With DFT-LDA, we obtain for Zr$_{2}$Ag$_{2}$In$_{3}$Sn (#69) (remark: doubtful: it includes the strain energy of another functional's geometry) an energy of mixing ΔE$_{mix}$ (reference states: ZrAgIn$_{2}$ and ZrAgSn$_{2}$, both in space group P4/mmm) of -17.58 meV/atom.